DFT results

Task: estimate the RPBE result for Mo in place of Si at the coincidence-lattice heterointerface of C54 TiSi$_2$(001) and Si-terminated 3C-SiC(111) (area per solute 0.59 nm², commensurate at 3:7 surface cells, twist angle of 10.7°, in-plane strains of 1.6% and 1% in SiC, lattice axes labelled a < b < c) (remark: not checked against measurements; an idealized interface, with no sites tried inside the SiC).
Answer: minimum segregation energy over all sites, relative to a substitutional site in bulk TiSi$_2$ (negative if bound) -2.63 eV